compound  symmetry  system  method  remark  result
hexagonal GaP(11-20) surface  -  t$_{film}$ = 9.6 Å  GGA-PBEsol  -  nearest-neighbor distance averaged over all atoms 2.328 Å; slab thickness between the outermost nuclei 8.020 Å; shortest nearest-neighbor distance 2.293 Å
inverse Heusler Mn$_{2}$RuSi(110) surface  -  t$_{film}$ = 4.0 Å  GGA-PBEsol  doubtful  net spin moment 1.68 μB per atom
Co2Pt3Ni  C2/m  -  GGA-PBEsol  -  shortest nearest-neighbor distance 2.551 Å
YBr  P-3m1  sheet, 3 layers  r²SCAN+D3(BJ)  -  density of states N(E) averaged over approximately E$_{F}$ ± 0.2 eV 1.384 states/eV per atom
In2AlGaS2Se2  Pm  -  PBE+rVV10L  -  hole conductivity effective mass (directional harmonic mean) 0.290 m_0
GeSi$_{2}$N$_{4}$(010) surface  P2$_{1}$/m  t$_{film}$ = 4.5 Å  GGA-PBE  -  conduction band minimum below the vacuum level 5.36 eV
ZnSb2O4  P42/mbc  neutral O vacancy (next to 2 Sb and 1 Zn), 28-atom cell, from the pure elements  DFT-LDA  doubtful: it includes the strain energy of another functional's geometry  ΔE$_{f}$ 3.62 eV
ordered Mg$_{0.25}$Zn$_{0.75}$O  P-43m  -  DFT-LDA  doubtful: it includes the strain energy of another functional's geometry  enthalpy of mixing ΔH$_{mix}$ from the F-43m end members ZnO and MgO -9.519 meV atom⁻¹